Calculated properties

Sr3AlSb3 (space group Cmce)
functional: r2SCAN+rVV10
mean Sr on-site force constant: 56 N/m
mean Al on-site force constant: 122 N/m
mean Sb on-site force constant: 85 N/m

YCuOSe (space group P4/nmm)
functional: r²SCAN
maximum polar LO phonon wavenumber: 581 1/cm

alpha-OsP4 (space group P21/c), at 300 K
functional: r²SCAN
lattice contribution to the thermal conductivity along a within one grain of size 100 nm: 8.0 W m⁻¹ K⁻¹
lattice thermal conductivity along the b axis within a single 100 nm grain: 8.6 W m⁻¹ K⁻¹
lattice thermal conductivity along the c axis within a single 100 nm grain: 9.9 W m⁻¹ K⁻¹

La5GaSe8 (space group I-4), at 300 K
functional: r2SCAN+rVV10
lattice thermal conductivity (k$_{L}$): 0.75 W m⁻¹ K⁻¹
κ$_{L}$ (isotopically pure): 0.76 W m⁻¹ K⁻¹
lattice thermal conductivity including grain-boundary scattering (100 nm grains): 0.68 W m⁻¹ K⁻¹
thermal diffusivity of the lattice: 0.50 mm²/s
constant-volume volumetric heat capacity ρc_v: 1.51 MJ/(m³ K)
mode-heat-capacity-weighted average anharmonic linewidth as a percentage of frequency: 5.1

BiAlTeO6 (space group P312), electrons
functional: r2SCAN + SOC
largest ratio of power factor to scattering time at 300 K: 5.0 ×10¹⁰ W/(m K² s)
largest ratio of power factor to scattering time at 600 K: 16 ×10¹⁰ W/(m K² s)
largest ratio of power factor to scattering time at 900 K: 28 ×10¹⁰ W/(m K² s)

rhombohedral yttrium oxychloride
functional: r2SCAN+rVV10
highest phonon frequency ω$_{max}$: 580 1/cm
highest zone-center longitudinal optical phonon frequency: 580 1/cm
average phonon wavenumber: 267 1/cm
Debye temp. (from avg. phonon frequency): 512 K
largest phonon band gap: 24 1/cm
ZPVE: 49.7 meV per atom

bismuth oxide iodate (BiO(IO$_{3}$)) (space group Pca2$_{1}$)
functional: r2SCAN and r2SCAN+rVV10
low-frequency dielectric constant: 28.3

stannite Cu$_{2}$BeSnS$_{4}$
functional: r²SCAN
constant-volume temperature coefficient of the bandgap at 300 K: -0.12 meV/K
explicit (electron-phonon) part of the zero-point shift of E$_{g}$: -56 meV
electron-phonon renormalization of the band gap at 300 K (fixed lattice): -71 meV